DFT results

With DD-RSH-CAM, we obtain for the point defect La_Sc in cubic Sc₂O₃ in Ia3̄, No. 206 (on the 8a site with 6 O neighbours at a mean 2.12 Å) (remark: the carriers may be the host's own; a charge may not be stable) a maximum stable charge state of 2 e.

With r2SCAN with HSE06 band edges, we obtain for the point defect Moᵢ in B3 AlP (remark: a lower state may be missing; a charge may not be stable) a maximum stable charge state of 3 e.

With HSE06 hybrid DFT, we obtain for the point defect Znᵢ in MgO (remark: a further charge may be stable; a lower state may be missing; this method missed its lab check) a maximum stable charge state of 2 e and a lowest stable charge state q of 0.00 e.

With HSE06 hybrid DFT, we obtain for C on O's site in ZrO2 in P42/nmc a maximum stable charge state of 6 e and a lowest stable charge state q of -2 e.

Calculations on the point defect Cᵢ in ferroelectric orthorhombic HfO₂ with r2SCAN with HSE06 band edges (remark: a lower state may be missing) yield a maximum stable charge state of 4 e and a lowest stable charge state q of -2 e.

Calculations on the point defect B_N in InN with DD-RSH-CAM (remark: this method missed its lab check) yield a maximum stable charge state of 2 e and a lowest stable charge state q of 0.00 e.

With DD-RSH-CAM, we obtain for Ni on Al's site in AlSb in F-43m (remark: this method missed its lab check) a maximum stable charge state of 0.00 e and a lowest stable charge state q of -1 e.

With DD-RSH-CAM, we obtain for the point defect O_F in fluorite CaF₂ (remark: the carriers may be the host's own; a charge may not be stable; a further charge may be stable; this method missed its lab check) a maximum stable charge state of 3 e.

With r2SCAN+rVV10 with HSE06 band edges, we obtain for the point defect As_Zn in ZnTe (remark: a further charge may be stable) a maximum stable charge state of 1 e.

With r2SCAN with HSE06 band edges, we obtain for Cl on F's site in α-AlF3 in R-3c (remark: the carriers may be the host's own; a charge may not be stable) a maximum stable charge state of 2 e.

Calculations on a vacancy of W beside a vacancy of Se in free-standing monolayer 2H-WSe2 with dielectric-dependent range-separated hybrid r2SCAN yield a highest stable charge state of 1 e and a minimum stable defect charge q_min of -2 e.

With DD-RSH-CAM, we obtain for Ir on Mo's site in 2H-MoS2 in P63/mmc a maximum stable charge state of 1 e and a lowest stable charge state q of -1 e.

Calculations on the point defect S_O in rhombohedral YOF with r2SCAN with HSE06 band edges (remark: a further charge may be stable) yield a maximum stable charge state of 6 e.

Calculations on the point defect Au_Al in AlAs with DD-RSH-CAM yield a maximum stable charge state of 1 e and a lowest stable charge state q of -2 e.

With DD-RSH-CAM, we obtain for the point defect Pt_Si in zincblende SiC a maximum stable charge state of 2 e and a lowest stable charge state q of -1 e.

With r2SCAN with HSE06 band edges, we obtain for the point defect Wᵢ in cubic BAs in F4̄3m, No. 216 (remark: a lower state may be missing; a charge may not be stable) a maximum stable charge state of 2 e.

Calculations on the point defect Al_In in bixbyite In₂O₃ (on the 8a site with 6 O neighbours at a mean 2.18 Å) with HSE06 hybrid DFT (remark: the carriers may be the host's own; a charge may not be stable) yield a maximum stable charge state of 2 e.

Calculations on the point defect S_Ge in Ge with r2SCAN with HSE06 band edges (remark: a charge may not be stable; this method missed its lab check) yield a maximum stable charge state of 2 e.

With HSE06 hybrid DFT, we obtain for the point defect H_N in h-BN a maximum stable charge state of 2 e and a lowest stable charge state q of -1 e.

Calculations on the point defect Al_Sr in cubic SrTiO₃ in Pm3̄m, No. 221 with HSE06 hybrid DFT (remark: this method missed its lab check) yield a maximum stable charge state of 1 e and a lowest stable charge state q of 0.00 e.

With HSE06 hybrid DFT, we obtain for the point defect H_N in ordered Sc₀.₁₂₅Al₀.₈₇₅N in Cm, No. 8 (an ordered alloy, on the 4b site with 3 Al + 1 Sc neighbours at a mean 1.91 Å) a maximum stable charge state of 2 e and a lowest stable charge state q of -2 e.

With DD-RSH-CAM, we obtain for the point defect Taᵢ in rutile SnO₂ (remark: a lower state may be missing; a further charge may be stable; this method missed its lab check) a maximum stable charge state of 5 e and a lowest stable charge state q of 0.00 e.

Calculations on the point defect Fᵢ in ordered Hf₀.₅Zr₀.₅O₂ in P1̄, No. 2 (an ordered alloy) with DD-RSH-CAM (remark: a lower state may be missing; the guest may have taken a host atom's site; this method missed its lab check) yield a maximum stable charge state of 1 e.

With r2SCAN with HSE06 band edges, we obtain for the point defect Taᵢ in ordered Ga₀.₁₂₅Al₀.₈₇₅N in Cm, No. 8 (an ordered alloy) (remark: a lower state may be missing; a further charge may be stable) a maximum stable charge state of 5 e and a lowest stable charge state q of -1 e.

Calculations on N on C's site in B4C in Cm (on the 2a site with 4 B neighbours at a mean 1.56 Å) with HSE06 hybrid DFT (remark: this method missed its lab check) yield a maximum stable charge state of 1 e and a lowest stable charge state q of -1 e.

Calculations on Si on Al's site in YAG (Y3Al5O12) in Ia-3d (on the 24d site with 4 O neighbours at a mean 1.77 Å) with r2SCAN with HSE06 band edges (remark: a further charge may be stable; this method missed its lab check) yield a maximum stable charge state of 1 e and a lowest stable charge state q of 0.00 e.

With DD-RSH-CAM, we obtain for the point defect Ta_Ga in monoclinic Ga₂O₃ (on the 4i site with 6 O neighbours at a mean 2.00 Å) (remark: a lower state may be missing; a further charge may be stable) a maximum stable charge state of 2 e and a lowest stable charge state q of 0.00 e.

With DD-RSH-CAM, we obtain for the point defect Br_Se in As₂Se₃ in C2/m, No. 12 (on the 4i site with 3 As neighbours at a mean 2.62 Å) (remark: this method missed its lab check) a maximum stable charge state of 1 e and a lowest stable charge state q of -1 e.

With HSE06 hybrid DFT, we obtain for the point defect Ti_Ge in rhombohedral GeTe (remark: this method missed its lab check) a maximum stable charge state of 1 e and a lowest stable charge state q of 0.00 e.

With HSE06 hybrid DFT, we obtain for the point defect Tiᵢ in cubic BP (remark: a lower state may be missing; this method missed its lab check) a maximum stable charge state of 2 e and a lowest stable charge state q of -1 e.

With DD-RSH-CAM, we obtain for the point defect Se_P in ordered InAs₀.₂₅P₀.₇₅ in P4̄3m, No. 215 (an ordered alloy) (remark: this method missed its lab check) a maximum stable charge state of 1 e and a lowest stable charge state q of 0.00 e.

With DD-RSH-CAM, we obtain for the point defect Si_O in B-Ta₂O₅ (on the 4e site with 2 Ta neighbours at a mean 1.91 Å) (remark: a lower state may be missing) a maximum stable charge state of 6 e.